According to MACE-MPA-0 (machine-learned potential), the (110) surface plane of NbTiHfN₃ (I4mm) (film thickness 8.7 Å) has a γ_surf of 1.20 J/m2.

At the PET-OMat-S (machine-learned potential) level, Sb substituting for Ge in wurtzite SiGe (P63mc) (1 in 18) shows a ΔE_sub of 0.70 eV.

According to DFT-PBEsol, the (001) surface plane of rock-salt TiN (Fm-3m) (film thickness 10.5 Å) has an electron work function of 2.94 eV. In experiments on TiN (Fm-3m), the work function is 4.7 eV.

At the DFT-r2SCAN level, the (11-20) surface plane of Al₂CTe (R3m) (film thickness 7.2 Å) shows an electron affinity χ of 3.70 eV.

At the DFT-PBE level, the Zn_Ga defect in zinc-blende GaP (1 out of 16) shows a unit cell dimension a of 5.499 Å, a ⟨d⟩ from the doped site to its 4 NNs of 2.369 Å and a change in average atomic volume of -0.228 %.

At the HSE06@PBE level, the (11-20) surface of delafossite AgAlO2 (R-3m) (7.2 Å film) shows an ionisation energy of 6.12 eV.

According to PET-MAD-S 1.6 (machine-learned potential), a neutral Te-on-Bi antisite (site 1 of 3) in GeBi3SbTe7 (P3m1) (36-atom cell, from the pure elements) (remark: doubtful: it includes the strain energy of another functional's geometry) has a formation energy of 1.23 eV.

According to DFT-PBE, the Ti_Sc defect in rock-salt ScN (Fm-3m) (3.7% Ti doping) has a unit cell dimension a of 4.505 Å, a ⟨d⟩ from the doped site to its 6 NNs of 2.170 Å and a change in average atomic volume of -0.868 %.

According to r2SCAN+D3(BJ), an atomically thin sheet of Sn₄Se₅S₃ (Cm) (3L) (remark: doubtful) has an electron affinity χ of 5.25 eV.

At the DFT-PBE level, the (10-10) surface of ZrTaB2 (R-3m) (5.8 Å film) shows a mean distance to the closest neighbouring atom of 2.118 Å, a separation of the film's two opposite outermost atomic planes of 5.114 Å and a shortest nearest-neighbor distance of 1.768 Å.

At the PET-MAD-S 1.6 (machine-learned potential) level, the (110) surface plane of AuLa (Pm-3m) (film thickness 10.5 Å) shows a γ_surf of 0.77 J/m2.

According to DFT-PBE, a (0001)-oriented slab of BiLi₃ (t ≈ 8 Å, outermost Li atoms replaced with Ag) has an electron work function of 3.32 eV.

According to PBE+D3(BJ), an atomically thin sheet of In₂SeS (R3m) (1 ML) (remark: doubtful) has an electron affinity χ of 4.56 eV.

According to MACE-MPA-0 (machine-learned potential), La substituting for Ba in BaH2 (Pnma) (1 in 8) has a ΔE_sub of 0.20 eV.

According to r2SCAN+D4, the (11-20) surface plane of GaInSb₂ (P3m1) (film thickness 9.1 Å) (remark: doubtful: it includes the strain energy of another functional's geometry) has a γ_surf of 0.47 J/m2.

According to PBE+D3(BJ), an atomically thin sheet of Sb₂Te₃ (R-3m) (1 ML) has a mean distance to the closest neighbouring atom of 3.023 Å, a thickness between the outermost atoms of 7.406 Å and a unit cell dimension a of 4.236 Å.

At the PET-OMAD-S (machine-learned potential) level, Sn₂Si₄C₅Ge (Cm) shows a volume of 13.5 Å³ per atom.

According to DFT-PBE, the (0001) surface of β-Ge3N4 (P63/m) (6.2 Å film) has an electron affinity χ of 5.12 eV.

According to DFT-r2SCAN, WZrO₄ (Pc) (remark: doubtful: the cell and its end members may not have kept one structure) has an energy relative to the composition-weighted average of ZrO₂ and WO₂ in their P21/c forms of 70.11 meV/atom.

At the DFT-PBE level, a neutral Hf vacancy in HfTa3C4 (R-3m) (32-atom cell, from the pure elements) shows a formation energy of 5.91 eV.

At the DFT-PBEsol level, the (010) surface of Hg2Zn3S4Se (Imm2) (7.9 Å film) shows a calculated minimum direct band gap of 0.916 eV.

According to DFT-PBEsol, the (110) surface plane of 3C-SiC (F-43m) (H-passivated thin film, t = 10.8 Å) has an ionisation energy of 5.05 eV.

According to PET-OMat-S (machine-learned potential), Bi₂AlIn (R-3m) has a volume of 29.0 Å³ per atom.

According to PBE+D3, the Te_Br defect in wurtzite AgBr (P6₃mc) (1 out of 24) has a total magnetic moment per cell of 0.918 μB and a highest spin moment of any atom of 0.343 μB.

According to PBEsol+D3(BJ), the (11-20) surface plane of AlInPSb (R3m) (film thickness 4.3 Å) has an ionisation energy of 5.25 eV.

According to DFT (LDA), the (001) surface plane of SnAuCu (I4/mmm) (film thickness 19.4 Å) has an electronic DOS in a window of about ±0.2 eV centered on the Fermi energy of 0.433 states/eV per atom.

According to DFT-HSE06, the (11-20) surface plane of Ga₂NAs (P3m1) (film thickness 9.0 Å) has an ionisation energy of 5.00 eV.

At the DFT-PBEsol level, the neutral Alᵢ defect in AlGaNP (P3m1) (36-site supercell) shows a greatest distance moved by any host atom of 0.853 Å.

At the HSEsol level, Sn₂CdMgO₆ (R3) shows a calculated largest Eg near the Fermi energy of 3.359 eV and a calculated gap between the highest occupied and lowest unoccupied levels of 3.359 eV.

According to DFT-PBE, the As_Si defect (next to 2 Si and 2 Sn) in SnSi₃ (P-4m2) (1 out of 24) has a unit cell dimension a of 4.075 Å, a unit-cell parameter c of 5.787 Å, a ⟨d⟩ from the doped site to its 4 NNs of 2.593 Å and a change in average atomic volume of 0.545 %.

According to LAK, an atomically thin sheet of SnHfSe₄ has an ionisation energy of 6.21 eV.

According to DFT-PBE, the (10-11) surface of Ta2VN3 (P-62m) (9.6 Å film) has an electron work function of 3.84 eV.